## alpha-Al$_{2}$O$_{3}$, Y–La defect pair (YAl–LaAl), charge -1, spin 1/2, about C1 symmetry, nucleus: Al with 6 O at 1.83 to 2.01 Å, 2.98 Å from the atom with the most spin
PBEsol on HSE06 geometries results
remark: the isotropic part lacks core polarization
a$_{iso}$(²⁷Al): 31.9 MHz
²⁷Al anisotropic hyperfine constant b (A∥ = a + 2b): 0.31 MHz

## 2H-AlN, Co replacing Al (CoAl), charge 0, spin 2, about Cs symmetry, nucleus: Al with 4 N at 1.88 to 1.90 Å, 3.12 Å from the atom with the most spin, mean of 2 alike
r2SCAN on HSE06 geometries results
remark: the isotropic part lacks core polarization
a$_{iso}$(²⁷Al): 1.30 MHz
²⁷Al anisotropic hyperfine constant b (A∥ = a + 2b): 0.65 MHz